Simulation summary

BLiO2 (space group Pna2_1) | a switching path (energies and Berry phases in r2SCAN) | ideal polarisation reversal field 978.8 MV/cm
orthorhombic BeN2Si | a switching path (energies and Berry phases in r2SCAN) | ideal polarisation reversal field 62.0 MV/cm
BiFe2O5Rb (space group Cmc2_1) | a switching path (energies and Berry phases in r2SCAN+rVV10) | ideal polarisation reversal field 32.5 MV/cm